Computed values

GGA-PBEsol predicts that tetragonal rubidium cesium niobium oxide (Rb2CsNbO4) in No. 121 has a lattice constant a of 6.149 Å, a lattice constant c of 10.35 Å, a density of 3.910 g/cm³, a mean distance to the nearest neighbour of 2.222 Å, a shortest distance from Cs to its first shell of neighbours of 3.007 Å and a longest distance from Cs to its first shell of neighbours of 3.007 Å. HSE gives triclinic PdRh3Ni4As2P2 in No. 1 (remark: doubtful: it includes the strain energy of another functional's geometry) an energy relative to the I4mm order of -1.516 meV/atom.